DFT results

crystal, system, functional, remark, vacuum level difference between the polar faces (positive minus negative) [eV]
a free-standing (011) film of 5 cation layers cut from polar orthorhombic (Pmn21) HfO2, "indexed on a 3.4 × 5.1 × 3.8 Å cell, with 2 H2O taken up on each face per 43 Å² cell, faces named by its polarization as cut", LDA on r²SCAN+rVV10 geometries, "not checked against measurements; the film left that phase as it relaxed, and what it became depends on the search; sensitive to the arrangement of H", 0.39
Pca2_1 ZrO₂ (011) slab in vacuum (8 cation layers), "polar axis c, with 1 × (Cl⁻ added on the positive face and H⁺ added on the negative face) per 38 Å² cell", HSE06 on r²SCAN+rVV10 geometries, not checked against measurements; sensitive to the arrangement of H, 2.79
Pca2_1 Hf₀.₅Zr₀.₅O₂ (100) slab in vacuum (8 cation layers), "polar axis c, Hf and Zr in alternate planes, with 2 H2O taken up on each face per 26 Å² cell", PBEsol on r²SCAN+rVV10 geometries, not checked against measurements; sensitive to the arrangement of H, -0.40